titanium trialuminide (I4/mmm, No. 139), point defect Ga<sub>Ti</sub> by r2SCAN meta-GGA (remark: not checked against measurements) → solution energy (against bulk Ga and bulk Ti) 2.68 eV
B- and P-doped silica glass with B:P:Si = 3:2:14 (simulated as Si<sub>28</sub>B<sub>6</sub>P<sub>4</sub>O<sub>75</sub>), one Xe atom, at the minimum-energy site of one simulation cell, centre 2.95 Å from the closest atom of the guest-free glass, closest contact Xe···O = 3.18 Å by r2SCAN on r2SCAN+rVV10 geometries (remark: not checked against measurements; the glass is a bond-switching model) → solution energy (from the free gas, negative if bound) 0.19 eV
amorphous phase of ZrO<sub>2</sub>, one N2 molecule, at the minimum-energy site of one simulation cell, centre 2.21 Å from the closest atom of the guest-free glass, closest contact N···O = 2.24 Å by r2SCAN+rVV10 (remark: not checked against measurements; a learned potential made the glass; for the intact gas, which may also react with the glass) → solution energy (from the free gas, negative if bound) 1.06 eV, zero-point correction to the solution energy 0.08 eV
extra Ga atom in amorphous hydrogenated SiC (SiC:H) containing 42% H, in charge state +1, E<sub>F</sub> = (E<sub>VBM</sub> + E<sub>CBM</sub>)/2, averaged over the most favourable site per cell by HSE06 on r2SCAN geometries (remark: not checked against measurements; the glass is a bond-switching model) → solution energy (against a free Ga atom) -0.53 eV
niobium mononitride (P-6m2, No. 187), point defect Al<sub>N</sub> by PBEsol on r2SCAN geometries (remark: not checked against measurements) → solution energy (against bulk Al and N2) 8.84 eV
TaTiN<sub>2</sub> (I4<sub>1</sub>/amd, No. 141), point defect Mo<sub>Ta</sub>, alloy with ordered site occupancies by PBEsol on r2SCAN geometries (remark: not checked against measurements) → solution energy (against bulk Mo and bulk Ta) 1.77 eV
tungsten mononitride (Pm-3m, No. 221), point defect Au<sub>i</sub> by r2SCAN meta-GGA (remark: not checked against measurements) → solution energy (against bulk Au) 5.36 eV
tantalum mononitride (P-6m2, No. 187), point defect Cu<sub>Ta</sub>, rich limits from the elemental reference phases or the onset of spontaneous vacancy formation, neglecting secondary compound phases by RPBE on r2SCAN geometries (remark: not checked against measurements) → solution energy (Ta-rich, Cu from bulk Cu) 3.72 eV, solution energy (N-rich, Cu from bulk Cu) 1.83 eV
extra calcium atom in amorphous SiOₓ where x = 1.5, in charge state +2, E<sub>F</sub> = (E<sub>VBM</sub> + E<sub>CBM</sub>)/2, averaged over the most favourable site per cell by r2SCAN+rVV10 on r2SCAN geometries (remark: not checked against measurements; the glass is a bond-switching model; the glass settled further in some cells) → solution energy (against bulk Ca) -0.51 eV, solution energy (against a free Ca atom) -2.75 eV
amorphous SiBCN with 8% H (modelled as Si28B24N54C8H10), one triplet O2 molecule, at one cell's lowest site, centred 2.82 Å from the nearest atom of the undisturbed glass, closest contact O to H 2.57 Å by r2SCAN on r2SCAN+rVV10 geometries (remark: not checked against measurements; the glass is a bond-switching model; the search can miss sites where the gas takes an electron or reacts) → solution energy (from the free gas, negative if bound) -0.12 eV
Al<sub>3</sub>Ru<sub>2</sub> (I4/mmm, No. 139), F at a vacancy trap on the Ru sublattice, F adjacent to 5 Al, relative to the defect-free crystal and gas-phase F<sub>2</sub>, pure Ru as reservoir for the removed Ru by RPBE on rescaled r2SCAN geometries (remark: not checked against measurements) → solution energy (without zero-point energy) -0.52 eV, solution energy (with zero-point energy from r2SCAN) -0.51 eV
an extra P atom in amorphous TaN, relaxed from the largest voids, mean over sites by r2SCAN meta-GGA (remark: not checked against measurements; a learned potential made the glass; the glass settled further at some sites) → solution energy (against bulk P) 0.21 eV
amorphous SiO2, one HCl molecule, at one cell's lowest site, centred 3.11 Å from the nearest atom of the undisturbed glass, closest contact H to O 1.85 Å by r2SCAN+rVV10 (remark: not checked against measurements; a learned potential made the glass) → solution energy (from the free gas, negative if bound) -0.42 eV, zero-point correction to the solution energy 0.05 eV
carbon-doped oxide (SiCOH) with one CH3 per Si (amorphous Si<sub>22</sub>C<sub>22</sub>O<sub>33</sub>H<sub>66</sub> model), one H2 molecule, site of lowest insertion energy in one supercell, nearest atom of the unperturbed glass 2.46 Å from its center, tightest contact H–H 2.63 Å by r2SCAN+rVV10 (remark: not checked against measurements; the glass is a bond-switching model) → solution energy (from the free gas, negative if bound) -0.11 eV, zero-point correction to the solution energy 0.06 eV
Al (Fm-3m), interstitial H, most stable site, H next to 4 Al, H taken from H2 gas by r2SCAN meta-GGA → solution energy (without zero-point energy) 0.84 eV, solution energy (with zero-point energy) 0.88 eV
copper dialuminide (I4/mcm, No. 140), point defect Fe<sub>Al</sub> by RPBE on r2SCAN geometries (remark: not checked against measurements) → solution energy (against bulk Fe and bulk Al) 0.82 eV
amorphous HfO2, one He atom, at one cell's lowest site, centred 2.13 Å from the nearest atom of the undisturbed glass, closest contact He to O 2.24 Å by PBE0-D3(BJ) on r2SCAN+rVV10 geometries (remark: not checked against measurements; a learned potential made the glass) → solution energy (from the free gas, negative if bound) 0.58 eV
borosilicate glass with four B to 15 Si (modelled as Si30B8O72), one H2 molecule, at one cell's lowest site, centred 3.07 Å from the nearest atom of the undisturbed glass, closest contact H to O 2.75 Å by rev-vdW-DF2 on r2SCAN+rVV10 geometries (remark: not checked against measurements; the glass is a bond-switching model) → solution energy (from the free gas, negative if bound) -0.14 eV
an extra Rh atom in amorphous Ru46W28N26, relaxed from the largest voids, mean over sites by r2SCAN meta-GGA (remark: not checked against measurements; a learned potential made the glass; the glass settled further at some sites) → solution energy (against bulk Rh) 0.51 eV
molybdenum (Im-3m, No. 229), point defect Si<sub>Mo</sub> by RPBE on r2SCAN geometries (remark: not checked against measurements) → solution energy (against bulk Si) -0.48 eV
fluorosilicate glass (SiOF) with 7% F (modelled as Si36F8O68), one Cl2 molecule, at one cell's lowest site, centred 2.72 Å from the nearest atom of the undisturbed glass, closest contact Cl to O 2.97 Å by r2SCAN+rVV10 (remark: not checked against measurements; the glass is a bond-switching model) → solution energy (from the free gas, negative if bound) -0.50 eV, zero-point correction to the solution energy 0.02 eV
Ta2N (P-31m), Mo on Ta's site by PBEsol on r2SCAN geometries (remark: not checked against measurements) → solution energy (against bulk Mo and bulk Ta) 0.97 eV
extra copper atom in amorphous SiOₓ where x = 1.5, defect charge 0, energetically preferred site of each cell, arithmetic mean over cells by DD-PBE0 on r2SCAN geometries (remark: not checked against measurements; the glass is a bond-switching model; the glass settled further in some cells) → solution energy (against a free Cu atom) -0.51 eV
dititanium nitride (P4<sub>2</sub>/mnm, No. 136), point defect Sn<sub>Ti</sub>, rich limits from the elemental reference phases or the onset of spontaneous vacancy formation, neglecting secondary compound phases by PBEsol on r2SCAN geometries (remark: not checked against measurements) → solution energy (Ti-rich, Sn from bulk Sn) 3.92 eV, solution energy (N-rich, Sn from bulk Sn) 1.71 eV